Computed values

phonons alone in PBEsol, at 300 K gives PtThP (P-6m2) an electron λ_mfp(300 K) of 2.3 nm.
PBE predicts that K3SbO4 (P2/c) has a formation energy per atom of -1.5 eV per atom.